First-principles data

formula, space group, system, method, remark, net magnetization [μ_B/atom]
Ba2NiF6, P-3m1, -, SOGGA, -, 0.2
MnS6F2, C2/m, -, HSE12s, not the ground state, 0.6
CrI3 (chromium(III) iodide), "R-3, #148", "isolated sheet, 1L nanosheet", MVS, -, 0.8
CuNiO2, "C2/m, #12", -, HSE06, doubtful, 0.3
RuRhCrFeP4, "Pm, #6", -, PBEsol, -, 0.1
NaMoF6, "Fm-3m, #225", "(001) surface plane, t_film = 12.5 Å", r2SCAN, -, 0.1
TaCrMo4C4, "P2/m, #10", -, r2SCAN+rVV10, -, 0.2
DyAu2Al2, "P4/nmm, #129", -, LDA, -, 0.9
Fe9Al2Ga, "P-3m1, #164", -, mBEEF, -, 1.8
MoCo2, -, "(001) surface slab, thickness ≈ 8 Å, indexed as {0001} in the underlying hexagonal cell, Al substituted for the outermost Co", HSE06, -, 0.6
VMoTaO6, "P-42_1m, #113", "(100) surface plane, t_film = 4.8 Å", HSE06, -, 0.2
ZrTiSn, "I4/mmm, #139", "(100) surface plane, t_film = 7.9 Å", r2SCAN, -, 0.5